When triclinic Sc2Cl2I3Br in P1, triclinic is calculated with PET-MAD-S 1.6+D3(BJ) (machine-learned potential), the GH is 6.72 GPa, the VRH-averaged elastic modulus E is 16.97 GPa, the highest Gamma-point phonon wavenumber of the calculated cell is 314.0 cm⁻¹, the mixing energy relative to ScClI2 and ScClBr2 in the C2/m structure is 2.947 meV atom⁻¹ and the Poisson's ratio (Hill) is 0.264.
We ran PBEsol on tetragonal TiRu2Ge in P4/mmm, tetragonal and found that its GH is 116.0 GPa, its VRH-averaged elastic modulus E is 301.0 GPa, its C11 is 377.1 GPa, its C12 is 197.3 GPa, its C13 is 168.8 GPa and its C33 is 401.5 GPa.
When orthorhombic BeZn3SeTeS2 in Pmm2, orthorhombic is calculated with PBEsol, the GH is 33.60 GPa, the VRH-averaged elastic modulus E is 86.59 GPa, the highest Gamma-point phonon wavenumber of the calculated cell is 507.3 cm⁻¹, the mixing energy relative to BeZn3SeTe3 and BeZn3SeS3 in the Pmm2 structure is 34.65 meV atom⁻¹, the Poisson's ratio (Hill) is 0.288 and the speed of sound (longitudinal, polycrystalline) is 4.842 km s⁻¹.
We ran MACE-MPA-0 (machine-learned potential) on hexagonal BaLaZn4 in P6/mmm, hexagonal and found that its GH is 19.47 GPa, its VRH-averaged elastic modulus E is 49.81 GPa, its C11 is 73.86 GPa, its C12 is 26.22 GPa, its C13 is 25.24 GPa and its C33 is 46.11 GPa.
We ran PET-MAD-S 1.6 (machine-learned potential) on CaTiGa in P4/nmm and found that its GH is 36.31 GPa, its VRH-averaged elastic modulus E is 91.51 GPa, its C11 is 121.5 GPa, its C12 is 21.63 GPa, its C13 is 48.66 GPa and its C33 is 91.73 GPa.
We ran PET-MAD-S 1.6 (machine-learned potential) on rhombohedral HfV2C2 in R-3m, rhombohedral and found that its GH is 115.0 GPa, its VRH-averaged elastic modulus E is 287.9 GPa, its C11 is 432.1 GPa, its C12 is 84.57 GPa, its C13 is 84.69 GPa and its C33 is 368.4 GPa.
We ran SevenNet-0+D3(BJ) (machine-learned potential) on Sr4Sb2O in I4mm (remark: doubtful) and found that its GH is 19.78 GPa, its VRH-averaged elastic modulus E is 51.82 GPa, its C11 is 86.20 GPa, its C12 is 28.80 GPa, its C13 is 27.14 GPa and its C33 is 71.76 GPa.
We ran PET-MAD-S 1.6 (machine-learned potential) on trigonal RbLiGeF6 in P312, trigonal and found that its GH is 15.24 GPa, its VRH-averaged elastic modulus E is 39.34 GPa, its C11 is 53.35 GPa, its C12 is 20.55 GPa, its C13 is 19.60 GPa and its C33 is 56.29 GPa.